First-principles data

| Compound | Space group | Theory | Formation energy per atom [eV per atom] |
|---|---|---|---|
| MgHgS2 | P63mc, No. 186 | LDA | -0.90 |